Q: What does EAM (force field) give for FeCo4Pd3Pt3Cu (Pm)?
A: The Voigt–Reuss–Hill shear modulus is 60.98 GPa, the polycrystalline Young's modulus (Hill) is 166.7 GPa, the highest Γ-point phonon frequency of the simulation cell is 261.2 1/cm, the enthalpy of mixing ΔH_mix from the Pmm2 end members FeCo4Pt6Cu and FeCo4Pd6Cu is 16.46 meV/atom, the ν (Hill average) is 0.367 and the longitudinal wave speed c_L in a polycrystal is 4.643 km s⁻¹.